When Tl3Mo10O30 in C2/m is calculated with DFT (r2SCAN), the net moment is 0.0 μB per atom.
We ran r2SCAN+rVV10 on AgMg2GaS4 in I-42m and found that its net moment is 0.0 μB per atom.
We ran DFT (r2SCAN) on cubic CaTiO3 in Pm-3m and found that its net moment is 0.0 μB per atom.
When Ti3Ba4O10 in Fmm2 is calculated with DFT (r2SCAN), the net moment is 0.0 μB per atom.
When foordite Nb2SnO6 is calculated with HSEsol, the net moment is 0.0 μB per atom.
When MnP4O11 in P-1 is calculated with r2SCAN+U (remark: the magnetic order is undecided), the net moment is 0.0 μB per atom.
We ran DFT (r2SCAN) on Ag2PdLa in I4/mmm and found that its net moment is 0.0 μB per atom.
When GaCo5Mn6 in Cmmm is calculated with DFT (r2SCAN), the net moment is 2.3 μB per atom.
We ran DFT (r2SCAN) on Au3CaLi2 in P6_3/mmc and found that its net moment is 0.0 μB per atom.
When wolframite-type ScNbO4 in P2/c is calculated with r2SCAN+rVV10, the net moment is 0.0 μB per atom.
When Na2ZnSnSe4 in I-4 is calculated with hybrid DFT (HSE06), the net moment is 0.0 μB per atom.
When Cr12MgBa17S36 in P1 is calculated with DFT (r2SCAN), the net moment is 0.0 μB per atom.
When WTaLiO6 in R3 is calculated with r2SCAN+rVV10, the net moment is 0.0 μB per atom.
We ran DFT (r2SCAN) on Zn2RuTm3 in P4/mmm (remark: 4f moments left out) and found that its net moment is 0.0 μB per atom.
When Fe7Si4O16 in P2_1/c is calculated with r2SCAN+U, the net moment is 0.0 μB per atom.
We ran DFT (r2SCAN) on Ni15ZrSb4 in P4/mmm (remark: the magnetic order is undecided) and found that its net moment is 0.0 μB per atom.